{"compound": "Li₂TlZn₄AlS₈", "space_group": "P4̄2m, #111", "method": "r²SCAN+rVV10", "calculated band gap Eg [eV]": 2.20}
{"compound": "Ba₃BiO₅", "space_group": "C2, #5", "method": "hybrid DFT (HSE06)", "calculated band gap Eg [eV]": 0.81}